Calculated properties

compound & system & functional & remark & Zn 2p core-level shift (CLS) from the mean Zn binding energy in the pristine film [eV] \\
\hline
non-crystalline InGaZnO$_{4}$ & Zn atom (neighbours O at 1.96, 2.00 and 2.03 Å; H at 1.57 Å; nearest metal Zn at 2.72 Å; 1.57 Å from the defect) at an O vacancy holding one H (charge +1; as H on metal; the missing O was bonded to 1 In, 1 Ga and 2 Zn; nearest metals Ga at 2.0 Å, Zn at 2.2 Å, Zn at 2.4 Å, In at 3.0 Å and Ga at 3.1 Å) & LAK ΔSCF on r²SCAN geometries & not checked against measurements; a learned potential made the glass; without the cell's charged background, about 0.2 eV higher per unit of positive charge & 0.07 \\